{"compound": "Cd3Ti", "space_group": "Fm-3m", "system": "at 8 GPa", "method": "GGA-PBE", "remark": "doubtful", "density of states within about 0.2 eV of the Fermi level [states/eV per atom]": 0.703}
{"compound": "Hf4CN3", "space_group": "Cmmm", "method": "GGA-PBEsol", "density of states within about 0.2 eV of the Fermi level [states/eV per atom]": 0.249}
{"compound": "PtPdSi2", "space_group": "P2_1/m", "system": "-2% biaxial strain in the (001) plane", "method": "r2SCAN+rVV10", "density of states within about 0.2 eV of the Fermi level [states/eV per atom]": 0.230}
{"compound": "PtCoSi2", "space_group": "Pmc2_1", "system": "+2.4% uniaxial strain along [100], other dimensions held", "method": "GGA-PBE", "density of states within about 0.2 eV of the Fermi level [states/eV per atom]": 0.209, "uniaxial stress, positive in tension [GPa]": 5.575}